First-principles data

crystal; system; functional; remark; molecular adsorption energy (negative if bound) [eV]
amorphous SiO2 with 4.1 OH per nm²; "dichlorobis(cyclopentadienyl)hafnium adsorbed on a full inhibitor layer of (dimethylamino)trimethylsilane (bound by SiMe3(NMe2) + H* → SiC3H9* + C2H7N; 2.8 per nm²), less one molecule per cell,, 1.45 nm² cell"; r2SCAN+rVV10; "not checked against measurements; one patch of a glass that a learned potential made; the slab has a lower form"; -0.85
bare ruthenium(0001); methoxo(methyl)bis(methylcyclopentadienyl)hafnium adsorbed, 1.01 nm² of surface per supercell; rev-vdW-DF2//r2SCAN+rVV10; "this method missed its lab check on desorption; crowded by its periodic images; the adsorbed molecule has a nearly broken bond"; -1.85